According to r2SCAN molecular dynamics, the recoil ejection of OH from the surface of amorphous SiO2 with 2.1 OSiMe3 and 2.1 OH per nm² (kick along the outward normal to the group OH as a whole, which has 1 O-Si bond to the surface and whose O lies 4.09 Å below the highest atom, 1.45 nm² cell at 0 K, one trajectory after a recoil of 8.33 eV) (remark: may be off, as the trajectory didn't conserve energy well; a learned potential made the glass) has a highest force resisting detachment of OH from the surface of 4.02 eV/Å, an OH height relative to its initial position at maximum force of 0.95 Å, an emission angle θ with respect to the surface normal as the OH comes clear of 48 deg, a lateral KE of the ejected OH as it comes clear of 0.05 eV, a kinetic energy of OH in its center-of-mass frame as it clears the surface of 0.02 eV and a kinetic energy E_k of the slab as the OH comes free of the surface of 0.83 eV.